Calculated properties

| Crystal | System | Theory | Remark | Result |
|---|---|---|---|---|
| Rh substituted at the Ta position in non-crystalline TaC | average over sites | DFT (r2SCAN) | not checked against measurements; a learned potential made the glass; some hops don't start from their lowest state; sites were chosen for an easy hop of the host's atom | vacancy binding energy, E$_{b}$, with a neighbouring Ta vacancy (positive if attractive) -0.50 eV; activation energy offset from tantalum self-diffusion by vacancy hopping (migration energy difference minus vacancy binding energy) -0.25 eV |
| Hf substituted at the Ta position in non-crystalline Ta$_{4}$N | average over sites | PBEsol on r2SCAN geometries | not checked against measurements; a learned potential made the glass; some hops don't start from their lowest state; sites were chosen for an easy hop of the host's atom | vacancy binding energy, E$_{b}$, with a neighbouring Ta vacancy (positive if attractive) 0.31 eV; jump barrier into an adjacent tantalum vacancy 0.36 eV; activation energy offset from tantalum self-diffusion by vacancy hopping (migration energy difference minus vacancy binding energy) -0.72 eV |
| Pt substituted at the Ta position in non-crystalline Ta$_{4}$N | average over sites | RPBE on r2SCAN geometries | not checked against measurements; a learned potential made the glass; sites were chosen for an easy hop of the host's atom | vacancy binding energy, E$_{b}$, with a neighbouring Ta vacancy (positive if attractive) -0.05 eV; jump barrier into an adjacent tantalum vacancy 1.28 eV; activation energy offset from tantalum self-diffusion by vacancy hopping (migration energy difference minus vacancy binding energy) 0.44 eV |
| Pt substituted at the Ta position in non-crystalline Ta$_{4}$N$_{5}$ | average over sites | DFT (r2SCAN) | not checked against measurements; a learned potential made the glass; some hops differ from the host atom's; only 1 site gave a value; sites were chosen for an easy hop of the host's atom | vacancy binding energy, E$_{b}$, with a neighbouring Ta vacancy (positive if attractive) 0.48 eV; activation energy offset from tantalum self-diffusion by vacancy hopping (migration energy difference minus vacancy binding energy) 1.10 eV |
| B substituted at the Ta position in non-crystalline Ta$_{39}$Al$_{14}$N$_{47}$ | average over sites | DFT (r2SCAN) | not checked against measurements; a learned potential made the glass; only 1 site gave a value; sites were chosen for an easy hop of the host's atom | vacancy binding energy, E$_{b}$, with a neighbouring Ta vacancy (positive if attractive) -0.44 eV; activation energy offset from tantalum self-diffusion by vacancy hopping (migration energy difference minus vacancy binding energy) -0.11 eV |
| Li substituted at the Ta position in non-crystalline TaB$_{2}$ | average over sites | RPBE on r2SCAN geometries | not checked against measurements; a learned potential made the glass; sites were chosen for an easy hop of the host's atom | vacancy binding energy, E$_{b}$, with a neighbouring Ta vacancy (positive if attractive) -0.09 eV; jump barrier into an adjacent tantalum vacancy 0.39 eV; activation energy offset from tantalum self-diffusion by vacancy hopping (migration energy difference minus vacancy binding energy) -1.63 eV |
| Ga substituted at the Ta position in non-crystalline Ni$_{50}$Ta$_{50}$ | average over sites | DFT (r2SCAN) | not checked against measurements; a learned potential made the glass; only 2 sites gave a value; sites were chosen for an easy hop of the host's atom | vacancy binding energy, E$_{b}$, with a neighbouring Ta vacancy (positive if attractive) -0.04 eV; jump barrier into an adjacent tantalum vacancy 0.31 eV |
| Zr substituted at the Ta position in non-crystalline Ru$_{37}$Ta$_{37}$N$_{26}$ | average over sites | DFT (r2SCAN) | not checked against measurements; a learned potential made the glass; only 2 sites gave a value; sites were chosen for an easy hop of the host's atom | vacancy binding energy, E$_{b}$, with a neighbouring Ta vacancy (positive if attractive) -0.13 eV; jump barrier into an adjacent tantalum vacancy 1.09 eV; activation energy offset from tantalum self-diffusion by vacancy hopping (migration energy difference minus vacancy binding energy) -0.29 eV |
| Rh substituted at the Ta position in non-crystalline Ta$_{50}$N$_{32}$O$_{18}$ | average over sites | DFT (r2SCAN) | not checked against measurements; a learned potential made the glass; only 2 sites gave a value; sites were chosen for an easy hop of the host's atom | vacancy binding energy, E$_{b}$, with a neighbouring Ta vacancy (positive if attractive) -0.73 eV |